[r²SCAN+rVV10//rev-vdW-DF2] elementary step Si3H8* → SiH3SiH2* + SiH3* on the Si-terminated C54-TiSi2(111) slab bearing 1.7 C6H6 species per nm², 1.82 nm² surface supercell (remark: the same calculation in rev-vdW-DF2 missed its lab check on clean surfaces' barriers; it binds differently on the clean surface; the clean surface's cell may differ in width): TS energy shift, covered minus clean surface, gas-referenced = 0.53 eV
[r²SCAN+rVV10//rev-vdW-DF2] reaction HI* → H* + I* on Ru(0001) precovered with 1.9 chd per nm², 1.59 nm² cell, chd: 1,3-cyclohexadiene (remark: the same calculation in rev-vdW-DF2 missed its lab check on clean surfaces' barriers; the clean surface's value is doubtful; the saddle is mainly another motion than the bond's breaking; the clean surface's cell may differ in width): TS energy shift, covered minus clean surface, gas-referenced = 0.20 eV
[rev-vdW-DF2] dissociative step Si2Cl6* → 2 SiCl3* on the Si-terminated NbSi2(10-12) slab precovered to 7.8 Cl nm⁻², 1.53 nm² surface supercell (remark: this method missed its lab check on clean surfaces' barriers; the surface itself rearranges; counts from the reactant's rearranged layer; the top may be too high, as its layer is in a higher form than the reactant's; the clean surface's value is doubtful; only an estimate, as no saddle converged): TS energy shift, covered minus clean surface, gas-referenced = 4.01 eV
[optB88-vdW//rev-vdW-DF2] WOCl4(a) → WCl4(a) + O(a) on Si-terminated t-WSi2(112) predosed to a coverage of 6.4 Cl atoms/nm², 1.24 nm² surface supercell (remark: the same calculation in rev-vdW-DF2 missed its lab check on clean surfaces' barriers; the layer has a lower arrangement that the search missed; the saddle has no imaginary mode on a rigid slab; the surface itself rearranges; the layer rearranges into a higher form than its reference, and a lower one may exist; may include a further rebuilding of the surface; the clean surface was searched harder than the layer; DFT didn't follow the whole path; the saddle is mainly another motion than the bond's breaking; it binds differently on the clean surface): TS energy shift, covered minus clean surface, gas-referenced = 2.13 eV
[RPBE//rev-vdW-DF2] the reaction Sc(Me-amd)Cp2* → ScCp2* + Me-amd* on Al/Sc-terminated Al3Sc(111) precovered with 6.9 CH3 per nm², 2.03 nm² cell, Me-amd: N,N'-dimethylacetamidinate (remark: the layer rearranges into a higher form than its reference, and a lower one may exist; DFT didn't follow the whole path; it binds differently on the clean surface; the clean surface's value is doubtful): TS energy shift, covered minus clean surface, gas-referenced = 3.46 eV
[optB88-vdW//rev-vdW-DF2] dissociation of adsorbed AlH(CH3)2 into adsorbed AlH(CH3) and CH3 on Al-terminated RuAl(100) with 22.3 preadsorbed Ru atoms per nm², 1.07 nm² surface supercell (remark: the same calculation in rev-vdW-DF2 missed its lab check on clean surfaces' barriers; the layer has a lower arrangement that the search missed; the program warned about an electronic state; the layer is metastable; further bonds break past the saddle): TS energy shift, covered minus clean surface, gas-referenced = -2.65 eV
[r²SCAN+rVV10//rev-vdW-DF2] the reaction SiH3CH3* → SiH2CH3* + H* on Co/Si-terminated CoSi(100) precovered with 3.2 Me-amd per nm², 1.56 nm² cell, Me-amd: N,N'-dimethylacetamidinate (remark: the same calculation in rev-vdW-DF2 missed its lab check on clean surfaces' barriers; the layer has a lower arrangement that the search missed; the slab's lower magnetic state isn't used; the clean surface's cell may differ in width): TS energy shift, covered minus clean surface, gas-referenced = 1.15 eV
[optB88-vdW//rev-vdW-DF2] bond cleavage in HCHO* yielding CH2* and O* on the (111) facet of Ir after preadsorption of 1.9 C5H4Et per nm², 1.61 nm² surface supercell (remark: the same calculation in rev-vdW-DF2 missed its lab check on clean surfaces' barriers; the clean surface's cell may differ in width): TS energy shift, covered minus clean surface, gas-referenced = 0.04 eV
[r²SCAN+rVV10//rev-vdW-DF2] the reaction SiH2I2* → SiHI2* + H* on Si-terminated PtSi(011) (axes b < a < c) precovered with 6.3 I per nm², 1.58 nm² cell (remark: the same calculation in rev-vdW-DF2 missed its lab check on clean surfaces' barriers; it binds differently on the clean surface): TS energy shift, covered minus clean surface, gas-referenced = 1.76 eV
[r²SCAN+rVV10//rev-vdW-DF2] the reaction Ir(CH2CHCH2)* → Ir(CH2CHCH)* + H* on Si-terminated IrSi(011) (axes b < a < c) precovered with 15.3 Si per nm², 1.57 nm² cell (remark: the same calculation in rev-vdW-DF2 missed its lab check on clean surfaces' barriers; the surface itself rearranges; the layer is metastable; it binds differently on the clean surface): TS energy shift, covered minus clean surface, gas-referenced = -1.09 eV
[optB88-vdW//rev-vdW-DF2] the reaction SiH3N(CH3)2* → SiH2N(CH3)2* + H* on Ni/Si-terminated NiSi(111) precovered with 1.9 acac per nm², 1.54 nm² cell, acac: acetylacetonate (remark: the same calculation in rev-vdW-DF2 missed its lab check on clean surfaces' barriers; the saddle has no imaginary mode on a rigid slab; it binds differently on the clean surface; the clean surface's cell may differ in width; the clean surface's value is doubtful): TS energy shift, covered minus clean surface, gas-referenced = 0.84 eV
[r²SCAN+rVV10//rev-vdW-DF2] transfer of one hydrogen atom from AlH(CH3)2* to the surface, leaving Al(CH3)2*, on Al/Rh-terminated RhAl(110) with Rh preadsorbed at an areal density of 15.8 nm⁻², 1.01 nm² surface supercell (remark: the same calculation in rev-vdW-DF2 missed its lab check on clean surfaces' barriers; the clean surface was searched harder than the layer; the clean surface's value is doubtful; the top lies below the separated reactants or products): TS energy shift, covered minus clean surface, gas-referenced = -0.87 eV
[rev-vdW-DF2] reaction Rh(Me-amd)(CO)2* → Rh(CH3NC(CH3)NCH2)(CO)2* + H* on Rh(111) precovered with 1.9 Me-amd per nm², 1.57 nm² cell, Me-amd: N,N'-dimethylacetamidinate (remark: this method missed its lab check on clean surfaces' barriers; it binds differently on the clean surface): TS energy shift, covered minus clean surface, gas-referenced = 0.31 eV
[optB88-vdW//rev-vdW-DF2] elementary step HCOOH* → HCO* + OH* over Mo(321) in the presence of 3.0 preadsorbed (CH3)3CN species per nm², 1.67 nm² surface supercell (remark: the same calculation in rev-vdW-DF2 missed its lab check on clean surfaces' barriers; the layer has a lower arrangement that the search missed; counts from the reactant's rearranged layer; the top may be too high, as its layer is in a higher form than the reactant's; the search may have missed a lower arrangement of the layer; the clean surface's cell may differ in width): TS energy shift, covered minus clean surface, gas-referenced = 0.44 eV
[optB88-vdW//rev-vdW-DF2] adsorbed Ni(CH2CHCH2)2 splitting into adsorbed Ni(CH2CHCH2) and adsorbed CH2CHCH2 on the Si-terminated (111) facet of NiSi2, precovered with 5.2 CH2CHCH2 nm⁻², 1.15 nm² surface supercell (remark: the same calculation in rev-vdW-DF2 missed its lab check on clean surfaces' barriers; the layer has a lower arrangement that the search missed; the layer rearranges into a higher form than its reference, and a lower one may exist; the search may have missed a lower arrangement of the layer; it binds differently on the clean surface): TS energy shift, covered minus clean surface, gas-referenced = 2.76 eV
[rev-vdW-DF2] reaction Si3H8* → SiH3SiHSiH3* + H* on Si-terminated tetragonal MoSi2(112) precovered with 3.6 (Cp) per nm², 1.65 nm² surface supercell (remark: this method missed its lab check on clean surfaces' barriers; the barrier may be too high, as the path starts above the reactants' lowest state; the layer rearranges into a higher form than its reference, and a lower one may exist; the search may have missed a lower arrangement of the layer; the clean surface's cell may differ in width): TS energy shift, covered minus clean surface, gas-referenced = 1.10 eV
[RPBE//rev-vdW-DF2] reaction Cu(hfac)(cod)* → Cu(CF3C(O)CC(CF3)O)(cod)* + H* on Al-terminated θ-CuAl2(001) precovered with 15.9 Al per nm², 1.83 nm² cell, cod: 1,5-cyclooctadiene, hfac: hexafluoroacetylacetonate (remark: the surface itself rearranges; the clean surface was searched harder than the layer; it binds differently on the clean surface): TS energy shift, covered minus clean surface, gas-referenced = 0.62 eV
[rev-vdW-DF2] the reaction Ru(CO)4* → Ru(CO)3* + CO* on Ru/Si-terminated CsCl-type RuSi(110) precovered with 14.4 Si per nm², 0.97 nm² cell (remark: this method missed its lab check on clean surfaces' barriers; the clean surface's value is doubtful): TS energy shift, covered minus clean surface, gas-referenced = 1.23 eV
[r²SCAN+rVV10//rev-vdW-DF2] the reaction SiH2Cl2* → SiH2Cl* + Cl* on Si-terminated Mo3Si(110) precovered with 5.9 I per nm², 1.35 nm² cell (remark: the same calculation in rev-vdW-DF2 missed its lab check on clean surfaces' barriers; the saddle has no imaginary mode on a rigid slab; the layer rearranges into a higher form than its reference, and a lower one may exist; DFT didn't follow the whole path; it binds differently on the clean surface): TS energy shift, covered minus clean surface, gas-referenced = 3.06 eV
[optB88-vdW//rev-vdW-DF2] TaF* → Ta* + F* on Al-terminated Al3Ta(110) with 9.3 C/nm² precoverage, 1.4 nm² surface supercell (remark: the same calculation in rev-vdW-DF2 missed its lab check on clean surfaces' barriers; the layer has a lower arrangement that the search missed; the barrier may be too high, as the path starts above the reactants' lowest state; the saddle has no imaginary mode on a rigid slab; the surface itself rearranges; counts from the reactant's rearranged layer; the top may be too high, as its layer is in a higher form than the reactant's; the search may have missed a lower arrangement of the layer; may include a further rebuilding of the surface; the barrier may be too low, as DFT didn't follow the whole path): TS energy shift, covered minus clean surface, gas-referenced = -1.49 eV
[RPBE//rev-vdW-DF2] SiH2I2* → SiH2I* + I* reaction on Ni-precovered (22.9 Ni/nm²), Ni-terminated δ-Ni2Si(100) with axes b < a < c, 1.05 nm² surface supercell (remark: the saddle is mainly another motion than the bond's breaking; it binds differently on the clean surface; further bonds break past the saddle): TS energy shift, covered minus clean surface, gas-referenced = 0.93 eV